Calculations on an O atom (bonded to 3 Ga; 3.30 Å from the defect) at an O vacancy holding two H (charge +2; as one H on metal and a hydroxyl; the missing O was bonded to 3 Ga; nearest metals Ga at 1.8 Å, Ga at 1.8 Å, Ga at 2.5 Å, Ga at 3.3 Å and Ga at 3.4 Å) in Ga-Zn-O in the amorphous phase (Ga:Zn at. ratio 5:1) with HSE06 on r2SCAN geometries (remark: such values missed their lab check; a learned potential made the glass) yield a quadrupole coupling C_Q of ¹⁷O of 6.65 MHz. With HISS, we obtain for an O vacancy near the interface of SiO2 on Si(001) (0.3 Å into the Si from interface 1) (remark: one site in one model; one charge is only metastable; the same calculation in HSE06 missed its lab check) a transition level above valence band of Si (+1/0) of -2.75 eV. Calculations on solid Y(C12H24N3)3 (C12H24N3 has SMILES CC(C)N=C([N-]C(C)C)N1CCCCC1) (molecular crystal, SG P-1, 2 f.u./primitive cell, hypothetical packing modeled on the Ce analog) with rev-vdW-DF2 yield a mean Y-N bond length of 2.384 Å, a shortest intermolecular H-H contact of 2.21 Å, a shortest intermolecular C-H contact of 2.78 Å and a shortest intermolecular C-C contact of 3.51 Å. Calculations on the ligand transfer F* + B(OCH3)3 → OCH3* + BF(OCH3)2, which hands OCH3 to a top La atom (originally bonded to 9 F) on LaF3(0001) slab (in-plane supercell area: 1.33 nm2) with r2SCAN+rVV10 (remark: the saddle covers only a later part of the step) yield a zero-point correction to the activation barrier (from the adsorbed state) of -0.01 eV and a zero-point correction to the transition-state energy (relative to the separated reactants) of 0.04 eV. With a mean-field microkinetic model on rev-vdW-DF2 (worse than guessing on published processes), we obtain for thermal ALD of Ru on Ru(10-11) from Ru(acac)3, then O3 (doses: 10 Pa for 2 s then 100 Pa for 10 s, with 5 s purges, acac: acetylacetonate) (remark: this model missed its lab check; the precursor already loosens a ligand as it lands; the model has no sink for the precursor's carbon, so any that stays limits growth; saturation is unsure, as dense layers rebuild the surface; self-limited growth) a net Ru growth per cycle (200 °C) of 1.3 atoms/nm², a net Ru growth per cycle (300 °C) of 2.1 atoms/nm² and a net Ru growth per cycle (400 °C) of 2.4 atoms/nm². Calculations on Si on C's site next to a vacancy of C in C in Fd-3m (charge +1, spin 1/2, about C2h symmetry) with PBEsol on HSE06 geometries yield a net spin on all the C atoms of 0.97 electrons and a net spin on all the Si atoms of 0.03 electrons. Calculations on the NiSi(010) slab with one Hf atom substituted at the Si site 3.3 Å below its Ni/Si-terminated surface (b < a < c setting) with RPBE on rescaled rev-vdW-DF2 geometries (remark: the same calculation in rev-vdW-DF2 missed its lab check on pure metals) yield a substitution energy (Hf taken from solid Hf, Si returned to solid Si) of 0.35 eV and a segregation energy (from the like site 5.0 Å deep, negative if this site is favored) of -0.44 eV. Calculations on the gas-phase dissociative ionization e⁻ + InMe2(SiMe3) → InMe(SiMe3)⁺ + CH3 + 2 e⁻ with CCSD(T)//ωB97X-D3(BJ) (remark: not checked against measurements) yield a thermochemical threshold energy at 0 K of 8.07 eV.